DFT results

Calculations on the C11b MoSi₂(110)/N/C11b MoSi₂(110) junction with 11.3 N atoms/nm² (from bottom to top, no twist between close-packed directions) with RPBE (remark: the same calculation in r2SCAN missed its lab check; an idealized interface; the parted faces rebuild; a lower structure may exist) yield a work of separation along the weakest cleavage plane of 1.50 J m-2.

With RPBE, we obtain for the Σ = 33 (441)[11̄0] symmetrical tilt GB in CsCl-type RhAl (remark: not checked against measurements) a work of separation (W_sep) of 2.30 J m-2.

Calculations on the fcc Ir(111) / 12.1 H atoms per nm² / fcc Ir(111) junction (listed from the bottom up, close-packed rows parallel, the two leads aligned) with DFT (PBEsol) (remark: the same calculation in r2SCAN missed its lab check; an idealized interface) yield a work of separation along the weakest cleavage plane of 3.92 J m-2.

With DFT (PBEsol), we obtain for the Σ21 (4-21)[11-2] symmetric tilt grain boundary in fluorite NiSi2 (remark: not checked against measurements) a work of separation (W_sep) of 2.03 J m-2.

Calculations on the Σ57 [11̄0](227) symmetric tilt GB in body-centered cubic tungsten with r2SCAN meta-GGA (remark: not checked against measurements) yield a work of separation (W_sep) of 5.28 J m-2.

Calculations on the (-201) twin boundary in monoclinic HfO2 with r2SCAN meta-GGA (remark: not checked against measurements) yield a work of separation (W_sep) of 2.08 J m-2.

Calculations on the twin boundary on (336̄2) in WC-type TaN with r2SCAN meta-GGA (remark: not checked against measurements; the cut leaves faces that lie above the crystal's plain ones) yield a work of separation (W_sep) of 4.48 J m-2.

Calculations on the Σ5 (110)/(7-10)[001] asymmetric tilt grain boundary in bcc Ta with r2SCAN meta-GGA (remark: not checked against measurements; may depend on the cell's size) yield a work of separation (W_sep) of 3.74 J m-2.

With r2SCAN meta-GGA, we obtain for the Σ3 (111)[1-10] symmetric tilt grain boundary in diamond-cubic Si (remark: not checked against measurements) a work of separation (W_sep) of 3.10 J m-2.

Calculations on the Σ7 (21-30)[0001] symmetric tilt grain boundary in hcp Ti with DFT (PBEsol) (remark: not checked against measurements; a lower structure may exist; the work of separation may be too high; may not be converged; may depend on the cell's size; the boundary is a wide layer) yield a work of separation (W_sep) of 3.96 J m-2.

With DFT (PBEsol), we obtain for the (314) twin/matrix interface in β-Sn (remark: not checked against measurements; a lower structure may exist; may depend on the cell's size) a work of separation (W_sep) of 0.88 J m-2.

Calculations on the Σ5 (310)[001] symmetric tilt grain boundary in CsCl-type NiAl with RPBE (remark: not checked against measurements) yield a work of separation (W_sep) of 2.84 J m-2.